Calculated properties

Crystal, Symmetry, Method, Lattice constant a [Å], Lattice constant b [Å], Lattice constant c [Å], Β of the conventional cell [°]
monoclinic ordered Y3Sc0.5Al0.5N4, C2/m, DFT (PBEsol), 21.84, 3.340, 5.816, 95.44